Computed values

With rev-vdW-DF2//r2SCAN+rVV10, we obtain for ZrCl4 on fluorinated bixbyite Y2O3(111) (3.1 bridging F/nm²) (coverage 0.52 × 10¹⁴ cm⁻², molecular state) (remark: not checked against measurements; partly dissociated, with a bond stretched by over 18%; at best metastable, as a reacted form is lower in r2SCAN+rVV10) an adsorption energy (negative if bound) of -2.67 eV. Calculations on atomic F surface species on the Si-terminated (110) face of Mo5Si3 with RPBE//rev-vdW-DF2 (remark: the same calculation in rev-vdW-DF2 missed its lab check) yield an adsorption energy (negative if bound) of -4.62 eV and a formation energy (against HF(g) and H2(g)) of -0.94 eV. Calculations on MoOCl4 adsorbed on clean Si(100)-(2×2), primitive cell, buckled dimers (coverage 0.85 × 10¹⁴ cm⁻², molecular state) with RPBE-D3//r2SCAN+rVV10 (remark: the same calculation in r2SCAN+rVV10 missed its lab check; partly dissociated, with a bond stretched by over 18%; at best metastable, as a reacted form is lower in r2SCAN+rVV10) yield an adsorption energy (negative if bound) of -3.45 eV. With HSE06-D3//r2SCAN+rVV10, we obtain for AlMeCl2 adsorbed on hydroxylated α-Al2O3(0001), with 15.3 bridging OH per nm² (coverage 0.73 × 10¹⁴ cm⁻², molecular state) (remark: not checked against measurements; counts from the monomer, though the vapour can be largely dimers) an adsorption energy (negative if bound) of -2.40 eV.